{"compound": "4H-ZnS", "system": "germanium dopant on a sulfur site (Ge(S)) (site 1 of 2), 1/16 substitution", "method": "DFT-HSE06", "calculated gap between filled and empty levels [eV]": 0.000}
{"compound": "SnPtO4", "space_group": "Cmmm", "method": "DFT-HSE06", "remark": "doubtful: it includes the strain energy of another functional's geometry", "formation energy [eV/atom]": -1.08}
{"compound": "L12 Ni3In", "method": "WC", "density of states within about 0.4 eV of the Fermi level [states/eV per atom]": 1.159, "spin polarisation near the Fermi level [%]": -27.01, "largest spin moment on one atom [μB]": 0.251}
{"compound": "HfZrN2", "space_group": "P321", "method": "DFT-r2SCAN", "density of states within about 0.4 eV of the Fermi level [states/eV per atom]": 0.508, "energy of mixing from ZrN and HfN in the P-62m structure [meV/atom]": 3.870}
{"compound": "NaBaSrO6I", "space_group": "F-43m", "method": "MN12-L", "calculated band gap [eV]": 3.17}
{"compound": "Sr2TaNO3", "space_group": "Cmcm", "method": "DFT-PBEsol", "formation energy [eV/atom]": -2.62}
{"compound": "La2Au3Ag", "space_group": "Fmmm", "system": "Cd substituting for Au (site 1 of 2), 1 in 18", "method": "DFT-r2SCAN", "density of states within about 0.4 eV of the Fermi level [states/eV per atom]": 0.711}
{"compound": "Sc2CuSi3", "space_group": "Fmmm", "system": "yttrium dopant on a scandium site (Y(Sc)) (next to 2 Cu and 10 Si), 1/12 substitution", "method": "DFT-HSE06", "density of states within about 0.4 eV of the Fermi level [states/eV per atom]": 0.258}
{"compound": "Ti2Rh9Zn", "space_group": "P4/mmm", "system": "neutral vacant titanium site (Va(Ti)), 48-atom simulation cell", "method": "DFT-PBEsol", "density of states within about 0.4 eV of the Fermi level [states/eV per atom]": 0.978}
{"compound": "Ti3SiN2", "space_group": "P63/mmc", "system": "neutral oxygen in an interstitial position (O(i)), vs. pure elements, 48 atoms/cell", "method": "DFT-HSE06", "remark": "doubtful: it includes the strain energy of another functional's geometry", "formation energy [eV]": -2.21}
{"compound": "CaPt2GeSi", "space_group": "P4/nmm", "system": "(100) surface, 8.5 Å film", "method": "vdW-DF3-opt2", "calculated band gap [eV]": 0.00}
{"compound": "SrY3Zn4", "space_group": "P4/mmm", "system": "neutral Sr vacancy, 32-atom cell, from the pure elements", "method": "DFT (LDA)", "remark": "doubtful: it includes the strain energy of another functional's geometry", "formation energy [eV]": 2.66}
{"compound": "double perovskite In2MnNiO6 (010)", "system": "10.6 Å thick", "method": "PBEsol+U", "largest spin moment on one atom [μB]": 3.034}
{"compound": "LaYSeS", "space_group": "R3m", "system": "(11-20) surface, 4.0 Å film", "method": "DFT-r2SCAN", "work function [eV]": 2.56}
{"compound": "Ba2F5", "space_group": "Ibam", "system": "Cl substituting for F (site 2 of 3), 10% Cl", "method": "DFT-r2SCAN", "lattice constant a [Å]": 7.123, "lattice constant b [Å]": 14.37, "lattice constant c [Å]": 4.930, "mean distance from the doped site to its 2 nearest neighbours [Å]": 2.465, "change in volume per atom [%]": 7.097}
{"compound": "K2AuCoO4", "space_group": "Amm2", "system": "(010) surface, 6.6 Å film", "method": "DFT-HSE06", "largest spin moment on one atom [μB]": 1.743}